First-principles data

Formula; Symmetry; System; Functional; Result
HfV₂WO₁₀; P4, tetragonal; -; PBEsol; lowest ω_opt(Γ) (< 0 if imaginary) 24.59 cm-1
CdZn3Te4; P-4m2; +1.6% biaxial strain in the (001) plane; PBEsol; lowest ω_opt(Γ) (< 0 if imaginary) 37.85 cm-1
monoclinic disilver carbonate; -; under an applied pressure of 2.5 GPa; HSE06; lowest ω_opt(Γ) (< 0 if imaginary) 16.63 cm-1
AgCuTl2Te4; I-4; -; PBEsol; "lowest ω_opt(Γ) (< 0 if imaginary) 32.99 cm-1; average κL at 300 K 2.838 W/m·K; in-plane (⊥ c) lattice thermal conductivity at 300 K 2.846 W/m·K; κph ∥ c at 300 K 2.823 W/m·K; average lattice thermal conductivity of the isotopically pure crystal at 300 K 2.850 W/m·K"
AgNa2LaI6; R3; on the lattice of KNa2LaI6; PBEsol; "lowest ω_opt(Γ) (< 0 if imaginary) 20.26 cm-1; average high-frequency dielectric constant 3.830; direction-averaged n(0) 1.957; refractive index difference ne − no -0.151"
BaClBr; R-3m, rhombohedral; -; optB88-vdW; lowest ω_opt(Γ) (< 0 if imaginary) 44.95 cm-1
In₅GaN₆; P2/m, monoclinic; -; MACE-MPA-0 (machine-learned potential); lowest ω_opt(Γ) (< 0 if imaginary) -39.56 cm-1
LiScNiSi; F-43m; +2.4% biaxial strain in the (001) plane, other dimensions held; r2SCAN; lowest ω_opt(Γ) (< 0 if imaginary) 186.1 cm-1
sodium zinc antimonide (NaZnSb); P6₃mc, hexagonal; -; PET-OMat-S (machine-learned potential); lowest ω_opt(Γ) (< 0 if imaginary) 74.56 cm-1
Al5Sn; Cmmm; -; SG4; lowest ω_opt(Γ) (< 0 if imaginary) 49.10 cm-1
rock-salt cadmium(II) sulfide; -; biaxially strained by -0.5% in the (110) plane; r2SCAN; lowest ω_opt(Γ) (< 0 if imaginary) 138.1 cm-1
TaNiGa; I4mm, tetragonal; -; MACE-MPA-0 (machine-learned potential); lowest ω_opt(Γ) (< 0 if imaginary) 123.1 cm-1
Ca₂BiBr; R-3m, rhombohedral; -; HSE06; lowest ω_opt(Γ) (< 0 if imaginary) 28.27 cm-1
YNiGe₂; Amm2, orthorhombic; -; PBEsol; lowest ω_opt(Γ) (< 0 if imaginary) 22.82 cm-1
CaAgZnSi2; I-4m2; -; HSEsol; lowest ω_opt(Γ) (< 0 if imaginary) 95.03 cm-1
PtCuS2; Pmna; -; PET-OMAD-S (machine-learned potential); lowest ω_opt(Γ) (< 0 if imaginary) -33.86 cm-1